Computed values

Q: What does HSE06 give for ZrSnSe4 (space group P2/m, #10)?
A: The calculated band gap is 0.00 eV.

Q: What does HSE06 give for layered perovskite Rb2MgF4?
A: The calculated band gap is 8.74 eV.